With r2SCAN with HSE06 band edges, we obtain for oxygen-site fluorine in gamma-bismuth triborate (4e (0.23, 0.58, 0.94)) a ZPL position for hole capture by a center of charge 0 of 3.64 eV, a relaxation energy for hole capture in charge state 0 of 1.19 eV, an average phonon energy ⟨ħω⟩ for hole trapping at a defect of charge 0 of 59 meV, a lower limit of the Huang-Rhys parameter for hole capture at q = 0 of 20.1, a classical barrier height Eb for nonradiative h⁺ capture at q = 0 of 1.27 eV and a PL peak position for radiative hole capture by the 0 charge state of 2.45 eV.
With r2SCAN+rVV10 with HSE06 band edges, we obtain for selenium-site fluorine in ordered Hg0.25Cd0.75Se (space group No. 31) (4b site (0.25, 0.67, 0.63), under growth conditions most favorable to the defect) a formation energy with the Fermi level at midgap of 0.74 eV.
Calculations on the TiSnO3 (011) surface (space group No. 11) (terminated by Sn over O, from the bulk band edges) with HSE06 hybrid DFT yield an E_vac − E_VBM of 5.87 eV.
Calculations on the Cu2CdSiTe2S2 (110) surface (space group No. 5) (terminated by half a layer of Te over Cu, from the bulk band edges) with HSE06 hybrid DFT yield an E_vac − E_VBM of 5.78 eV.
Calculations on aluminum-site beryllium in magnesium aluminate spinel (space group No. 227) with r2SCAN with HSE06 band edges yield a (3+/2+) level relative to the valence band maximum of 0.14 eV, a (3+/2+) level's depth below the conduction band minimum of 7.04 eV, a (0/-) level relative to the valence band maximum of 2.33 eV and a (0/-) level's depth below the conduction band minimum of 4.84 eV.
Calculations on lithium hopping between interstitial positions in indium phosphide (InP) (+1 charge state) with RPA+ on r2SCAN's orbitals yield an E_mig for diffusion in three dimensions of 0.62 eV.
Calculations on a neutral Au vacancy in Au (space group Im-3m) (Au-rich) with r2SCAN meta-GGA yield an E_f (unrelaxed) of 0.68 eV.
With HSE06 hybrid DFT, we obtain for hafnium-site titanium in monoclinic hafnia (space group No. 14) a ZPL position for hole capture by a center of charge -1 of 3.60 eV, a relaxation energy for hole capture in charge state -1 of 0.99 eV, an average phonon energy ⟨ħω⟩ for hole trapping at a defect of charge -1 of 73 meV, a lower limit of the Huang-Rhys parameter for hole capture at q = -1 of 13.5, a classical barrier height Eb for nonradiative h⁺ capture at q = -1 of 1.73 eV and a PL peak position for radiative hole capture by the -1 charge state of 2.61 eV.
With r2SCAN+rVV10, we obtain for the Ba19In9N9 (100) surface (space group No. 12) (terminated by Ba over In) a workfunction of 2.28 eV.
With r2SCAN meta-GGA, we obtain for the Cr2IrB2 (100) surface (space group No. 58) (terminated by Cr over IrB2) a sphere-integrated magnetisation of the outermost chromium atoms of 3.07 μ_B.
Calculations on a vacancy on the tin sublattice in Ag2CdSnSeS3 (space group No. 8) (growth conditions most conducive to defect formation) with r2SCAN+rVV10 with HSE06 band edges yield a ΔEf(q = +2) with the Fermi energy at the VBM of 1.65 eV, a ΔEf(q = +1) with the Fermi energy at the VBM of 2.09 eV, a ΔEf(q = 0) with the Fermi energy at the VBM of 2.88 eV, a ΔEf(q = -1) with the Fermi energy at the VBM of 4.14 eV and a ΔEf(q = -2) with the Fermi energy at the VBM of 5.19 eV.
Calculations on the ScV3O9 (100) surface (space group No. 15) (terminated by half a layer of Sc over O) with r2SCAN meta-GGA yield an energy of occupied surface states above the valence band maximum of 0.35 eV and a direction-averaged surface stress (tensile positive) of -0.2 N/m.